{"compound": "YAuSnS3", "space_group": "Cmcm", "method": "r2SCAN meta-GGA", "ratio of bulk modulus to shear modulus": 2.15, "longitudinal acoustic velocity [km/s]": 3.71, "transverse acoustic velocity [km/s]": 1.98, "average sound velocity [km/s]": 2.22, "θ_Debye [K]": 228, "minimum lattice thermal conductivity [W/m·K]": 0.51}
{"compound": "InCrTe2", "space_group": "P-3m1", "method": "r2SCAN+rVV10", "log-log slope of magnetic moment versus volume": 0.13, "K [GPa]": 41.6}
{"compound": "Zr₂PdPtCu₂In₂", "space_group": "No. 115", "method": "r2SCAN meta-GGA", "L* value": 71, "a*": 4, "CIE 1976 b* coordinate": 1, "C*ab": 4}
{"compound": "ScMn₆Ge₆", "space_group": "No. 191", "method": "r2SCAN meta-GGA", "per-atom electron population of the occupied Ge(4p) states": 3.0, "band center ε_4p − EF of occupied Ge states [eV]": -3.61}
{"compound": "Cs₂RbGe₂Br₇", "space_group": "No. 12", "method": "HSE06 hybrid DFT", "calculated smallest valence-to-conduction band separation at the same k-point [eV]": 1.76, "calculated Eg^SOC [eV]": 1.70}
{"compound": "Rb₃PO₄·7H₂O", "space_group": "No. 4", "method": "r2SCAN meta-GGA", "per-atom electron population of the occupied Rb(4p) states": 6.0, "centre of gravity of the occupied Rb 4p states with respect to the top of the valence band [eV]": -8.90, "per-atom electron population of the occupied H(1s) states": 0.4, "centre of gravity of the occupied H 1s states with respect to the top of the valence band [eV]": -6.90, "per-atom electron population of the occupied P(3p) states": 1.1, "centre of gravity of the occupied P 3p states with respect to the top of the valence band [eV]": -4.14}
{"compound": "Cs₂KRhI₆", "space_group": "No. 225", "method": "HSE06 hybrid DFT", "calculated smallest valence-to-conduction band separation at the same k-point [eV]": 1.95, "calculated Eg^SOC [eV]": 1.76, "calculated smallest direct gap including spin–orbit coupling (SOC) [eV]": 1.89}
{"compound": "LiAcZr₂N₄", "space_group": "No. 63", "method": "r2SCAN meta-GGA", "electric field gradient Vzz at Li [×10²¹ V/m²]": 0.065, "asymmetry parameter η of the Li EFG tensor": 0.99, "magnitude of the Li quadrupole coupling constant [MHz]": 0.063, "max. NQR freq. (Li) [MHz]": 0.036, "electric field gradient Vzz at Ac [×10²¹ V/m²]": -22.1, "asymmetry parameter η of the Ac EFG tensor": 0.46}
{"compound": "h-YFeO₃", "space_group": "No. 194", "method": "HSE06 hybrid DFT", "calculated smallest valence-to-conduction band separation at the same k-point [eV]": 3.09, "lab value": "YFeO3 (Pnma): band gap 2.6 eV (n-type electrode)"}
{"compound": "Ba₂Sr₃Ga₅Sn", "space_group": "No. 187", "method": "r2SCAN meta-GGA", "worst-axis resistivity scaling figure of merit ρ0 × λ [×10⁻¹⁶ Ω m²]": 97.4}
{"compound": "Ti₃Cr₃Si₅", "space_group": "No. 12", "method": "r2SCAN meta-GGA", "dNN(Cr–Si) [angstrom]": 2.36, "Si–Si nearest-neighbor distance [angstrom]": 2.36, "Cr–Cr nearest-neighbor distance [angstrom]": 2.39, "dNN(Ti–Si) [angstrom]": 2.42}
{"compound": "LaZnGeF", "space_group": "P4/nmm", "method": "r2SCAN meta-GGA", "per-atom electron population of the occupied Ge(4s) states": 1.5, "band center ε_4s − EF of occupied Ge states [eV]": -8.79, "per-atom electron population of the occupied Ge(4p) states": 3.6, "band center ε_4p − EF of occupied Ge states [eV]": -2.67, "per-atom electron population of the occupied F(2p) states": 5.5, "band center ε_2p − EF of occupied F states [eV]": -7.53}
{"compound": "SrZn₇Al₅", "space_group": "No. 44", "method": "r2SCAN meta-GGA", "plasma frequency [eV]": 5.53, "rms electron group velocity at EF [×10⁵ m/s]": 8.13, "ρ0λ product [×10⁻¹⁶ Ω m²]": 14.1, "plasma frequency along the direction where it is lowest [eV]": 4.58, "maximum plasma frequency [eV]": 6.51, "ρλ product along the best axis [×10⁻¹⁶ Ω m²]": 11.2}
{"compound": "TaAgAl", "space_group": "No. 11", "method": "r2SCAN meta-GGA", "enthalpy of formation [eV per atom]": -0.1}
{"compound": "Li₂TlSbBr₆", "space_group": "No. 148", "method": "r2SCAN+rVV10", "DOS effective mass md* of the conduction band [m_e]": 1.7, "effective DOS Nc (T = 300 K) [per cm³]": 5.4e+19, "energy of the next conduction band above the lowest one [eV]": 0.06, "mh* [m_e]": 0.63, "valence-band density-of-states effective mass [m_e]": 0.60, "Nv at 300 K [per cm³]": 1.2e+19}
{"compound": "Mg2PdAl6", "space_group": "P-3m1", "method": "r2SCAN meta-GGA", "reflectance dip wavelength [nm]": 530, "reflectance R(λ_dip) [%]": 68}
{"compound": "C₉H₉Br₂CuN₂", "space_group": "No. 12", "method": "r2SCAN+rVV10", "per-atom electron population of the occupied C(2p) states": 2.7, "centre of gravity of the occupied C 2p states with respect to the top of the valence band [eV]": -6.53, "per-atom electron population of the occupied Br(4p) states": 5.6, "centre of gravity of the occupied Br 4p states with respect to the top of the valence band [eV]": -2.99}
{"compound": "BaLaI₄", "space_group": "No. 15", "method": "r2SCAN+rVV10", "optical dielectric constant (real part, 633 nm)": 3.4, "imaginary relative permittivity (2nk) at 633 nm": 1.5}
{"compound": "ZnInAlSe4", "space_group": "I-4", "method": "r2SCAN+rVV10", "in-plane (ab) electron effective mass [m_e]": 0.19, "effective electron mass in the c direction [m_e]": 0.22}
{"compound": "SrCaGe3", "space_group": "Cmcm", "method": "r2SCAN meta-GGA", "N(EF) [per eV per atom]": 0.32}
{"compound": "TaPtGa", "space_group": "No. 194", "method": "r2SCAN meta-GGA", "imaginary part of the interband dielectric function at 0.5 eV": 29, "imaginary part of the interband dielectric function at 0.75 eV": 18, "imaginary part of the interband dielectric function at 1 eV": 26, "imaginary part of the interband dielectric function at 1.25 eV": 40, "imaginary part of the interband dielectric function at 1.5 eV": 28, "imaginary part of the interband dielectric function at 2 eV": 16}
{"compound": "CrMn", "space_group": "No. 221", "method": "r2SCAN meta-GGA", "per-atom electron population of the occupied Cr(3d) states": 5.1, "band center ε_3d − EF of occupied Cr states [eV]": -2.78, "per-atom electron population of the occupied Mn(3d) states": 5.5, "band center ε_3d − EF of occupied Mn states [eV]": -3.68}
{"compound": "V₄Zn₅", "space_group": "No. 139", "method": "r2SCAN meta-GGA", "remark": "With all its spins parallel, the crystal lies 4.6 meV per spin above this order in r2SCAN, which is far less than in the model. So its spins don't follow the model, and none of these values can be relied on", "mean combined spin moment of each V atom and the polarization it induces [μ_B]": 0.90}
{"compound": "MgAg₄", "space_group": "No. 12", "method": "r2SCAN meta-GGA", "optical dielectric constant (real part, 633 nm)": -17, "imaginary relative permittivity (2nk) at 633 nm": 2.5}